Calculated properties

| Crystal | Theory | Shortest film–substrate distance [Å] | Interfacial dipole [eV] |
|---|---|---|---|
| hexagonal CdS (11-20) covered by cubic TaN (100) | r2SCAN+rVV10 | 2.56 | -1.52 |
| monoclinic Mg<sub>3</sub>P<sub>2</sub>O<sub>8</sub> (011) covered by tetragonal TaO<sub>2</sub> (100) | r2SCAN+rVV10 | 1.98 | 0.36 |